At the ωB97M-V//ωB97X-D3(BJ) level, the gas-phase ion-pair formation e⁻ + NbF5(NH3) → NbF5⁻ + NH3⁺ + e⁻ (remark: not checked against measurements) shows a reaction threshold energy from thermochemistry at 0 K of 9.35 eV. According to r²SCAN, an O atom (bonded to 2 In and 1 Ga; 2.79 Å from the defect) at interstitial H (charge -1; as H on metal; nearest metals Ga at 1.6 Å, In at 2.3 Å, Zn at 2.7 Å, Ga at 3.0 Å and Ga at 3.0 Å) in amorphous InGaZnO$_{4}$ with a low mass density of 4.75 g cm⁻³ (remark: such values missed their lab check; a learned potential made the glass; usually not the lowest form at this charge; includes a lasting rearrangement of the glass) has a ¹⁷O quadrupole coupling constant (C_Q) of 4.98 MHz and an EFG tensor asymmetry of 0.42.